First-principles data

## a-Al2O3 with a surface OH coverage of 7.2 per nm², bis(ethylbenzene)molybdenum adsorbed on a full inhibitor layer of ethanol (bound by EtOH + OH* → C2H5O* + H2O; 5.4 per nm²), 1.11 nm² periodic slab model
transition-state theory on r²SCAN+rVV10 results
remark: not checked against measurements; crowded by its periodic images; one patch of a glass that a learned potential made; the slab has a lower form; with estimated vibrations
Arrhenius activation energy of molecular desorption at 250 °C: 0.61 eV
log10 of the desorption prefactor of the molecularly adsorbed species in s⁻¹ at 250 °C: 18.4
log10 k_des (k_des in s⁻¹) for desorption of the intact molecule at 150 °C: 11.2
log10 k_des (k_des in s⁻¹) for desorption of the intact molecule at 250 °C: 12.6